formula & case & method & remark & gain of s electrons in the atom's sphere (relative to the same atom without the defect) \\
\hline
amorphous InGaZnO4 & In atom (with a share of the trapped electrons; neighbours O at 2.24, 2.32, 2.33 and 2.45 Å; nearest metal Ga at 3.06 Å; 3.96 Å from the defect) at an O vacancy holding one H (charge -1; as H on metal; the missing O was bonded to 2 In and 1 Ga; nearest metals Ga at 2.1 Å, Ga at 2.3 Å, In at 2.6 Å, In at 2.8 Å and In at 3.5 Å) & r2SCAN & a learned potential made the glass; it may ionize in a larger cell; metals trap two of the electrons, and in HSE06 such forms are almost never as stable as charge +1 & 0.29 \\
a-In-Ga-O (cation ratio In:Ga = 1:1) & In atom (with a share of the trapped electrons; neighbours O at 2.10, 2.13, 2.28, 2.28 and 2.40 Å; nearest metal Ga at 2.76 Å; 1.99 Å from the defect) at an O vacancy (charge 0; the missing O was bonded to 3 In and 1 Ga; nearest metals Ga at 1.7 Å, In at 2.0 Å, In at 2.5 Å, In at 2.7 Å and In at 3.2 Å) & r2SCAN & a learned potential made the glass; it may ionize in a larger cell & 0.09 \\
In-Ga-Zn oxide (amorphous, 2:2:1 metal atomic ratio) & Ga atom (with a share of the trapped electrons; neighbours O at 1.90, 1.94 and 1.98 Å; nearest metal In at 2.64 Å; 3.4 Å from the defect) at interstitial H (charge -1; as a hydroxyl; nearest metals Zn at 2.3 Å, Ga at 2.4 Å, Ga at 2.4 Å, In at 2.8 Å and In at 2.9 Å) & r2SCAN & a learned potential made the glass; it may ionize in a larger cell; metals trap two of the electrons, and in HSE06 such forms are almost never as stable as charge +1 & 0.13 \\
a-In-Ga-O (cation ratio In:Ga = 3:1) & In atom (with a share of the trapped electrons; neighbours O at 2.13, 2.21, 2.27 and 2.27 Å; nearest metal In at 2.72 Å; 5.64 Å from the defect) at interstitial H (charge -1; as a hydroxyl; nearest metals In at 2.6 Å, In at 2.6 Å, In at 2.6 Å, In at 2.8 Å and In at 3.1 Å) & r2SCAN & a learned potential made the glass; it may ionize in a larger cell; metals trap two of the electrons, and in HSE06 such forms are almost never as stable as charge +1; includes a lasting rearrangement of the glass & 0.23 \\
In-Ga-Zn oxide (amorphous, 1:3:2 metal atomic ratio) & In atom (with a share of the trapped electrons; neighbours O at 2.20, 2.27 and 2.35 Å; nearest metal Zn at 2.88 Å; 3.05 Å from the defect) at interstitial H (charge -1; as a hydroxyl; nearest metals Ga at 2.4 Å, Zn at 2.5 Å, In at 3.1 Å, Ga at 3.4 Å and Zn at 3.7 Å) & r2SCAN & a learned potential made the glass; it may ionize in a larger cell; metals trap two of the electrons, and in HSE06 such forms are almost never as stable as charge +1 & 0.32 \\
In-Ga-Zn oxide (amorphous, 5:1:6 metal atomic ratio) & In atom (with a share of the trapped electrons; neighbours O at 2.22, 2.27, 2.31 and 2.62 Å; nearest metal Zn at 2.91 Å; 2.6 Å from the defect) at an O vacancy holding one H (charge -1; as H on metal; the missing O was bonded to 4 In; nearest metals In at 1.7 Å, In at 2.2 Å, In at 2.3 Å, In at 2.6 Å and In at 3.7 Å) & r2SCAN & a learned potential made the glass; it may ionize in a larger cell; metals trap two of the electrons, and in HSE06 such forms are almost never as stable as charge +1 & 0.27 \\
In-Ga-Zn oxide (amorphous, 10:1:1 metal atomic ratio) & In atom (with a share of the trapped electrons; neighbours O at 2.13, 2.14, 2.35 and 2.55 Å; nearest metal In at 2.91 Å; 5.1 Å from the defect) at an O vacancy holding one H (charge -1; as H on metal; the missing O was bonded to 4 In; nearest metals In at 2.2 Å, In at 2.2 Å, In at 2.2 Å, In at 2.3 Å and In at 3.6 Å) & r2SCAN & a learned potential made the glass; it may ionize in a larger cell; metals trap two of the electrons, and in HSE06 such forms are almost never as stable as charge +1 & 0.20 \\
Ga₂O₃ in the amorphous phase & Ga atom (with a share of the trapped electrons; neighbours O at 1.91, 1.93 and 1.95 Å; nearest metal Ga at 2.45 Å; 1.14 Å from the defect) at an O vacancy holding one H (charge -1; as H on metal; the missing O was bonded to 3 Ga; nearest metals Ga at 1.1 Å, Ga at 1.6 Å, Ga at 2.5 Å, Ga at 3.1 Å and Ga at 3.4 Å) & r2SCAN & a learned potential made the glass; metals trap two of the electrons, and in HSE06 such forms are almost never as stable as charge +1 & 0.12 \\